Calculated properties

SnGe2Se2Te in P3m1 / MACE-MPA-0 (machine-learned potential) / bulk modulus K: 29 GPa